Simulation summary

P-4m2 HgCdTe2(100) [zincblende (110)] on R-3c Al2O3(01-12) by r2SCAN+rVV10 with HSE06 band edges => valence offset (film less substrate) 3.18 eV, conduction offset (film less substrate) -4.58 eV
GeO₂(101̄0) [P3₁21]/Si₂N₂O(010) [Cmc2₁] junction, fit 2 by r2SCAN+rVV10 with HSE06 band edges => valence offset (film less substrate) -1.77 eV, conduction offset (film less substrate) -2.98 eV
MoS₂(0001) [P6₃/mmc]/Bi₂Se₃(0001) [R3̄m] junction by r2SCAN+rVV10 with HSE06 band edges => valence offset (film less substrate) 0.212 eV, conduction offset (film less substrate) 1.44 eV
GaSe(0001) [P6̄m2]/MgAl₂Se₄(0001) [R3̄m] junction by r2SCAN+rVV10 with HSE06 band edges => valence offset (film less substrate) -0.0679 eV, conduction offset (film less substrate) -0.246 eV
Fm-3m MgO(100) on Fm-3m LaP(100) by r2SCAN+rVV10 with HSE06 band edges => valence offset (film less substrate) -3.11 eV, conduction offset (film less substrate) 3.51 eV
PbF₂(110) [Fm3̄m]/GaAs(110) [F4̄3m] junction by r2SCAN+rVV10 with HSE06 band edges => valence offset (film less substrate) -3.35 eV, conduction offset (film less substrate) 0.776 eV
MgBr₂(0001) [P3̄m1]/ThO₂(111) [Fm3̄m] junction by r2SCAN+rVV10 with HSE06 band edges => valence offset (film less substrate) -1.43 eV, conduction offset (film less substrate) -2.00 eV
Fm-3m SrCl2(111) on P63/mmc LaSeF(0001) by r2SCAN+rVV10 with HSE06 band edges => valence offset (film less substrate) -3.13 eV, conduction offset (film less substrate) 1.07 eV
BeO(101̄0) [P6₃mc]/CsO(011) [Immm] junction by r2SCAN+rVV10 with HSE06 band edges => valence offset (film less substrate) -5.50 eV, conduction offset (film less substrate) 0.867 eV
SnS₂(0001) [P3̄m1]/Nb₂O₅(001) [C2/c] junction by r2SCAN+rVV10 with HSE06 band edges => valence offset (film less substrate) 1.59 eV, conduction offset (film less substrate) -0.237 eV
BaCl₂(001) [Pnma]/AcBr₃(101̄0) [P6₃/m] junction by r2SCAN+rVV10 with HSE06 band edges => valence offset (film less substrate) -0.354 eV, conduction offset (film less substrate) 0.968 eV
NaF(100) [Fm3̄m]/CdSe(101̄0) [P6₃mc] junction, fit 2 by r2SCAN+rVV10 with HSE06 band edges => valence offset (film less substrate) -3.75 eV, conduction offset (film less substrate) 3.63 eV
P212121 ZnO2H2(001) on P3221 SiO2(01-11) by r2SCAN+rVV10 with HSE06 band edges => valence offset (film less substrate) 1.15 eV, conduction offset (film less substrate) -1.79 eV
P42/mnm MgF2(110) on F-43m CuI(110) by r2SCAN+rVV10 with HSE06 band edges => valence offset (film less substrate) -6.05 eV, conduction offset (film less substrate) 1.03 eV
NaCl(100) [Fm3̄m]/InVO₄(011) [Cmcm] junction by r2SCAN+rVV10 with HSE06 band edges => valence offset (film less substrate) 0.123 eV, conduction offset (film less substrate) 2.16 eV
MgF₂(101) [P4₂/mnm]/ZnSiO₃(100) [C2/c] junction by r2SCAN+rVV10 with HSE06 band edges => valence offset (film less substrate) -1.52 eV, conduction offset (film less substrate) 2.56 eV
Fm-3m LiF(100) on F-43m ZrCoBi(100) by r2SCAN+rVV10 with HSE06 band edges => valence offset (film less substrate) -5.90 eV, conduction offset (film less substrate) 4.66 eV
SrSi₆N₈(010) [Imm2]/SbI₃(011̄2) [R3̄] junction by r2SCAN+rVV10 with HSE06 band edges => valence offset (film less substrate) -0.00281 eV, conduction offset (film less substrate) 2.25 eV
P63/m Si3N4(10-10) on P312 SrGeTeO6(11-22) by r2SCAN+rVV10 with HSE06 band edges => valence offset (film less substrate) 2.47 eV, conduction offset (film less substrate) 3.01 eV
Ag₃AsS₄(110) [Pmn2₁]/HfO₂(101) [P4₂/nmc] junction by r2SCAN+rVV10 with HSE06 band edges => valence offset (film less substrate) 2.07 eV, conduction offset (film less substrate) -2.65 eV
YNiSb(110) [F4̄3m]/YPtSb(110) [F4̄3m] junction by r2SCAN+rVV10 with HSE06 band edges => valence offset (film less substrate) -0.560 eV, conduction offset (film less substrate) -0.801 eV
NaCl(100) [Fm3̄m]/GaSe(0001) [P6̄m2] junction by r2SCAN+rVV10 with HSE06 band edges => valence offset (film less substrate) -2.22 eV, conduction offset (film less substrate) 2.69 eV
Pm-3m Sr3BiN(110) on Pnma Sr3GeO(100) by r2SCAN+rVV10 with HSE06 band edges => valence offset (film less substrate) -0.152 eV, conduction offset (film less substrate) -0.0851 eV
CdBr₂(0001) [P6₃mc] [4H polytype]/InSe(0001) [P6̄m2] junction by r2SCAN+rVV10 with HSE06 band edges => valence offset (film less substrate) -2.24 eV, conduction offset (film less substrate) 0.549 eV